Simulation summary

[r²SCAN] Co3NiSi2 [Pmn21], Pd substituting for Co (site 2 of 3), 1 in 12: substitution energy = 0.15 eV